Relaxed structures from a DFT study of Ti on Hf's site next to interstitial H in HfO2 (P21/c)

They can include metastable forms, forms that only their symmetry keeps from distorting, and reference structures, such as a clean host or a free molecule. Many lattices were held, and may come from another functional. Learned potentials proposed many of the starting structures, and made any amorphous part.

A supercell with the defect (1 H, 31 Hf, 64 O and 1 Ti atoms, net moment 1 μB), relaxed in r2SCAN:
97
Lattice="1.7293 0 -10.4475 9.3624 0 5.2101 -5.1136 -10.3633 0.0068" pbc="T T T"
O -1.32 -8.626 -9.628
Hf 0.407 -2.373 -9.358
Hf -2.501 -10.148 -8.925
O 4.353 -0.855 -8.667
O -0.763 -6.031 -8.641
O 1.054 -9.029 -7.949
O 1.048 -3.85 -7.946
O 1.548 -6.521 -7.731
O 1.548 -1.339 -7.75
O -1.756 -9.515 -7.018
O 3.358 -4.327 -7.028
Hf 5.089 -0.219 -6.761
Hf -0.013 -5.393 -6.734
Hf 5.07 -5.397 -6.747
Hf 2.185 -7.993 -6.316
Hf 2.18 -2.803 -6.31
Hf 7.285 -2.812 -6.29
O 3.938 -1.747 -6.058
O -1.189 -6.928 -6.047
O 3.916 -6.919 -6.042
O 0.615 -9.105 -5.334
O 5.733 -9.117 -5.341
O 0.634 -3.925 -5.334
O 5.728 -3.934 -5.328
O 1.186 -1.235 -5.159
O 1.114 -6.434 -5.117
O 6.225 -6.436 -5.116
O 6.228 -1.249 -5.117
O -2.194 -8.615 -4.396
O 2.929 -8.634 -4.414
O 2.941 -3.447 -4.416
O 8.029 -3.448 -4.387
Ti -0.318 -2.321 -4.18
Hf 4.652 -7.554 -4.14
Hf -0.46 -7.549 -4.144
Hf 4.651 -2.369 -4.149
Hf -3.368 -10.156 -3.7
Hf 1.762 -10.139 -3.697
Hf 6.866 -4.974 -3.689
Hf 1.738 -4.934 -3.702
O -1.625 -5.98 -3.472
O 3.483 -6.035 -3.432
O 8.59 -0.869 -3.42
O 3.501 -0.841 -3.439
O 0.189 -9.021 -2.725
O 5.301 -9.027 -2.727
O 0.196 -3.814 -2.717
O 5.31 -3.833 -2.723
O 0.663 -6.509 -2.511
O 5.793 -6.517 -2.503
O 0.709 -1.316 -2.519
O 5.804 -1.331 -2.504
O -2.619 -9.504 -1.79
O 2.492 -9.511 -1.79
O 2.511 -4.311 -1.804
O 7.593 -4.336 -1.733
Hf -0.888 -5.368 -1.539
Hf 4.222 -5.396 -1.536
Hf 4.218 -0.209 -1.533
Hf 9.341 -0.232 -1.525
Hf 1.315 -7.985 -1.097
Hf 6.441 -7.998 -1.094
Hf 1.313 -2.802 -1.114
Hf 6.448 -2.769 -1.123
O -2.058 -6.907 -0.829
O 3.045 -6.91 -0.824
O 8.211 -1.762 -0.786
O 3.067 -1.74 -0.829
O -0.247 -9.108 -0.112
O 4.86 -9.108 -0.114
O -0.252 -3.923 -0.111
O 4.93 -3.935 -0.104
O 5.35 -6.451 0.106
O 0.248 -6.432 0.102
O 0.249 -1.261 0.092
O 5.375 -1.263 0.104
O 2.062 -8.638 0.802
O 2.065 -3.458 0.798
O 7.133 -3.296 0.955
Hf 3.78 -7.57 1.073
Hf -1.321 -7.548 1.081
Hf 3.775 -2.376 1.073
Hf 0.907 -10.146 1.529
Hf 0.891 -4.965 1.521
Hf 5.951 -5.025 1.55
H 6.881 -2.489 1.462
O 2.622 -6.046 1.794
O 7.711 -0.925 1.802
O 4.429 -9.024 2.495
O 4.418 -3.85 2.498
O 4.932 -6.512 2.712
O 4.931 -1.353 2.712
O 1.638 -9.503 3.417
O 6.717 -4.332 3.431
Hf 8.473 -0.246 3.663
Hf 5.574 -7.998 4.137
O 7.285 -1.735 4.416

A supercell with the defect (1 H, 31 Hf, 64 O and 1 Ti atoms, net moment 1 μB), relaxed in HSE06:
97
Lattice="1.7293 0 -10.4475 9.3624 0 5.2101 -5.1136 -10.3633 0.0068" pbc="T T T"
O -1.31 -8.641 -9.644
Hf 0.404 -2.373 -9.359
Hf -2.498 -10.147 -8.925
O -0.772 -6.045 -8.625
O 4.343 -0.871 -8.649
O 1.064 -9.032 -7.956
O 1.059 -3.851 -7.953
O 1.538 -6.519 -7.724
O 1.538 -1.336 -7.743
O -1.746 -9.498 -7.036
O 3.367 -4.312 -7.043
Hf 5.086 -0.219 -6.762
Hf -0.016 -5.394 -6.735
Hf 5.065 -5.397 -6.745
Hf 2.19 -7.993 -6.316
Hf 2.184 -2.8 -6.31
Hf 7.289 -2.812 -6.289
O -1.201 -6.909 -6.028
O 3.904 -6.902 -6.023
O 3.928 -1.731 -6.041
O 0.626 -9.103 -5.342
O 5.744 -9.115 -5.349
O 0.647 -3.923 -5.342
O 5.738 -3.932 -5.334
O 1.172 -1.236 -5.152
O 1.102 -6.435 -5.111
O 6.214 -6.437 -5.108
O 6.218 -1.252 -5.11
O -2.184 -8.63 -4.413
O 2.938 -8.649 -4.432
O 2.95 -3.462 -4.433
O 8.04 -3.463 -4.404
Ti -0.324 -2.325 -4.181
Hf 4.648 -7.554 -4.14
Hf -0.465 -7.547 -4.144
Hf 4.647 -2.369 -4.149
Hf -3.363 -10.156 -3.7
Hf 1.767 -10.138 -3.697
Hf 6.871 -4.974 -3.689
Hf 1.744 -4.934 -3.702
O -1.637 -5.996 -3.451
O 3.474 -6.051 -3.414
O 3.491 -0.857 -3.421
O 8.581 -0.883 -3.406
O 0.199 -9.023 -2.733
O 5.312 -9.028 -2.735
O 0.212 -3.817 -2.72
O 5.321 -3.833 -2.73
O 0.653 -6.508 -2.505
O 5.783 -6.514 -2.496
O 0.7 -1.313 -2.512
O 5.794 -1.328 -2.497
O -2.608 -9.488 -1.807
O 2.503 -9.494 -1.81
O 2.524 -4.294 -1.821
O 7.603 -4.321 -1.751
Hf -0.893 -5.369 -1.537
Hf 4.217 -5.398 -1.536
Hf 4.213 -0.208 -1.533
Hf 9.336 -0.234 -1.526
Hf 1.319 -7.986 -1.098
Hf 6.445 -7.999 -1.094
Hf 1.318 -2.803 -1.114
Hf 6.45 -2.768 -1.126
O -2.067 -6.892 -0.809
O 3.033 -6.893 -0.806
O 3.058 -1.724 -0.812
O 8.2 -1.748 -0.777
O -0.237 -9.105 -0.119
O 4.869 -9.106 -0.122
O -0.24 -3.921 -0.117
O 4.94 -3.936 -0.111
O 5.338 -6.454 0.114
O 0.239 -6.433 0.11
O 0.239 -1.263 0.1
O 5.366 -1.266 0.111
O 2.072 -8.655 0.784
O 2.078 -3.475 0.78
O 7.135 -3.304 0.945
Hf 3.775 -7.571 1.073
Hf -1.324 -7.547 1.082
Hf 3.772 -2.375 1.073
H 6.881 -2.501 1.449
Hf 0.912 -10.147 1.53
Hf 0.897 -4.964 1.521
Hf 5.948 -5.028 1.555
O 2.612 -6.062 1.812
O 7.699 -0.938 1.819
O 4.44 -9.025 2.487
O 4.426 -3.852 2.493
O 4.923 -6.508 2.719
O 4.922 -1.351 2.719
O 1.649 -9.486 3.399
O 6.724 -4.32 3.418
Hf 8.469 -0.247 3.661
Hf 5.579 -7.999 4.138
O 7.276 -1.72 4.432

A supercell with the defect (1 H, 31 Hf, 64 O and 1 Ti atoms, net moment 1 μB), relaxed in PBEsol:
97
Lattice="1.7293 0 -10.4475 9.3624 0 5.2101 -5.1136 -10.3633 0.0068" pbc="T T T"
O -1.319 -8.627 -9.631
Hf 0.408 -2.369 -9.357
Hf -2.504 -10.143 -8.925
O 4.348 -0.856 -8.665
O -0.767 -6.032 -8.637
O 1.055 -9.03 -7.948
O 1.048 -3.85 -7.943
O 1.546 -1.339 -7.751
O 1.547 -6.522 -7.732
O -1.754 -9.513 -7.02
O 3.362 -4.328 -7.031
Hf 5.089 -0.225 -6.759
Hf -0.011 -5.398 -6.733
Hf 5.074 -5.402 -6.747
Hf 2.184 -7.999 -6.317
Hf 2.175 -2.81 -6.309
Hf 7.282 -2.817 -6.293
O 3.935 -1.749 -6.056
O -1.192 -6.925 -6.044
O 3.914 -6.92 -6.041
O 0.616 -9.105 -5.333
O 5.732 -9.12 -5.341
O 0.624 -3.921 -5.327
O 5.73 -3.936 -5.327
O 1.196 -1.241 -5.161
O 1.114 -6.432 -5.119
O 6.224 -6.436 -5.118
O 6.227 -1.249 -5.118
O -2.192 -8.616 -4.397
O 2.933 -8.639 -4.419
O 2.943 -3.452 -4.419
O 8.033 -3.45 -4.391
Ti -0.308 -2.311 -4.183
Hf -0.459 -7.545 -4.144
Hf 4.654 -7.549 -4.14
Hf 4.652 -2.366 -4.148
Hf -3.373 -10.151 -3.702
Hf 1.76 -10.136 -3.697
Hf 6.864 -4.968 -3.69
Hf 1.735 -4.931 -3.703
O -1.626 -5.981 -3.468
O 3.48 -6.038 -3.429
O 8.585 -0.874 -3.413
O 3.496 -0.844 -3.436
O 0.19 -9.021 -2.723
O 5.301 -9.026 -2.726
O 0.194 -3.809 -2.721
O 5.309 -3.833 -2.721
O 0.663 -6.51 -2.513
O 5.793 -6.517 -2.504
O 0.7 -1.321 -2.527
O 5.803 -1.333 -2.505
O -2.619 -9.505 -1.793
O 2.495 -9.511 -1.793
O 2.512 -4.311 -1.807
O 7.598 -4.331 -1.739
Hf -0.885 -5.374 -1.537
Hf 4.224 -5.401 -1.535
Hf 4.218 -0.215 -1.533
Hf 9.344 -0.237 -1.522
Hf 1.314 -7.992 -1.097
Hf 6.438 -8.002 -1.095
Hf 1.31 -2.809 -1.116
Hf 6.447 -2.774 -1.119
O -2.06 -6.907 -0.826
O 3.042 -6.909 -0.821
O 8.214 -1.761 -0.771
O 3.061 -1.74 -0.828
O -0.247 -9.108 -0.11
O 4.862 -9.108 -0.113
O -0.251 -3.923 -0.11
O 4.934 -3.934 -0.103
O 0.248 -6.432 0.101
O 5.35 -6.447 0.104
O 0.247 -1.26 0.089
O 5.37 -1.26 0.1
O 2.068 -8.646 0.798
O 2.069 -3.461 0.794
O 7.136 -3.281 0.956
Hf 3.783 -7.564 1.074
Hf -1.32 -7.542 1.082
Hf 3.777 -2.37 1.074
Hf 0.9 -10.143 1.527
Hf 0.89 -4.96 1.521
Hf 5.955 -5.012 1.55
H 6.919 -2.433 1.462
O 2.618 -6.049 1.796
O 7.696 -0.953 1.804
O 4.426 -9.026 2.495
O 4.419 -3.849 2.5
O 4.933 -6.512 2.709
O 4.926 -1.353 2.711
O 1.642 -9.505 3.41
O 6.721 -4.332 3.43
Hf 8.473 -0.252 3.665
Hf 5.571 -8.003 4.135
O 7.28 -1.731 4.421

A supercell with the defect (1 H, 31 Hf, 64 O and 1 Ti atoms, net moment 1 μB), relaxed in RPBE:
97
Lattice="1.7293 0 -10.4475 9.3624 0 5.2101 -5.1136 -10.3633 0.0068" pbc="T T T"
O -1.344 -8.59 -9.593
Hf 0.41 -2.374 -9.359
Hf -2.505 -10.148 -8.924
O -0.742 -5.996 -8.674
O 4.376 -0.817 -8.703
O 1.039 -9.025 -7.939
O 1.033 -3.846 -7.936
O 1.562 -1.345 -7.759
O 1.562 -6.525 -7.741
O -1.78 -9.551 -6.982
O 3.335 -4.365 -6.992
Hf 5.091 -0.22 -6.762
Hf -0.012 -5.392 -6.734
Hf 5.075 -5.398 -6.749
Hf 2.181 -7.993 -6.315
Hf 2.175 -2.806 -6.308
Hf 7.28 -2.814 -6.29
O -1.166 -6.963 -6.082
O 3.94 -6.956 -6.079
O 3.961 -1.786 -6.094
O 0.599 -9.109 -5.324
O 5.716 -9.122 -5.332
O 0.612 -3.925 -5.321
O 5.714 -3.94 -5.318
O 1.205 -1.233 -5.167
O 1.129 -6.428 -5.127
O 6.241 -6.432 -5.128
O 6.242 -1.244 -5.129
O -2.219 -8.576 -4.358
O 2.906 -8.599 -4.38
O 2.918 -3.413 -4.38
O 8.006 -3.412 -4.352
Ti -0.308 -2.319 -4.182
Hf 4.656 -7.554 -4.142
Hf -0.459 -7.549 -4.145
Hf 4.654 -2.369 -4.15
Hf -3.372 -10.155 -3.7
Hf 1.757 -10.139 -3.696
Hf 6.862 -4.974 -3.689
Hf 1.733 -4.935 -3.701
O 3.505 -6 -3.466
O -1.599 -5.94 -3.51
O 3.524 -0.805 -3.474
O 8.612 -0.834 -3.452
O 0.173 -9.017 -2.715
O 5.285 -9.024 -2.717
O 0.179 -3.804 -2.713
O 5.294 -3.83 -2.712
O 0.678 -6.513 -2.522
O 5.808 -6.522 -2.514
O 0.719 -1.326 -2.533
O 5.82 -1.337 -2.517
O -2.644 -9.544 -1.753
O 2.468 -9.548 -1.755
O 2.484 -4.351 -1.766
O 7.571 -4.37 -1.702
Hf -0.883 -5.368 -1.541
Hf 4.226 -5.396 -1.537
Hf 4.222 -0.211 -1.534
Hf 9.344 -0.233 -1.525
Hf 1.312 -7.985 -1.096
Hf 6.437 -7.998 -1.094
Hf 1.31 -2.803 -1.114
Hf 6.448 -2.771 -1.121
O -2.035 -6.943 -0.865
O 3.069 -6.947 -0.86
O 3.091 -1.78 -0.866
O 8.233 -1.794 -0.81
O -0.262 -9.112 -0.101
O 4.846 -9.113 -0.105
O -0.266 -3.927 -0.101
O 4.921 -3.935 -0.093
O 0.263 -6.427 0.091
O 5.365 -6.444 0.093
O 0.263 -1.256 0.082
O 5.389 -1.257 0.092
O 2.04 -8.602 0.837
O 2.042 -3.421 0.834
O 7.129 -3.27 0.987
Hf 3.785 -7.569 1.072
Hf -1.318 -7.547 1.08
Hf 3.779 -2.376 1.072
Hf 0.903 -10.145 1.529
Hf 0.888 -4.965 1.522
Hf 5.955 -5.022 1.549
H 6.878 -2.444 1.477
O 2.646 -6.008 1.757
O 7.73 -0.902 1.767
O 4.412 -9.023 2.504
O 4.406 -3.846 2.508
O 4.947 -6.521 2.7
O 4.946 -1.358 2.701
O 1.615 -9.54 3.451
O 6.696 -4.37 3.467
Hf 8.475 -0.247 3.662
Hf 5.57 -7.999 4.137
O 7.305 -1.769 4.383
